First-principles data

| Compound | Symmetry | Functional | Spin splitting of the valence band [meV] | Valence-band spin-splitting coefficient α [eV Å] | Conduction band spin-splitting energy [meV] | CB spin-splitting coefficient α [eV Å] |
|---|---|---|---|---|---|---|
| LaO(NO3) | Pmmn | r²SCAN + spin-orbit coupling | 0.00 | 0.00 | 0.00 | 0.00 |
| PbAcO2F | P21/m | r²SCAN + spin-orbit coupling | 0.00 | 0.00 | 0.00 | 0.00 |